Calculated properties

crystal & space group & functional & remark & energy of formation [eV per atom] \\
\hline
ordered Sc0.8In0.2N & I4/mmm, tetragonal & PET-OMat-S (machine-learned potential) & - & -1.50 \\
Ti3Mo2WSe12 & P-62m, hexagonal & LDA+SOC & doubtful: it includes the strain energy of another functional's geometry & -0.83 \\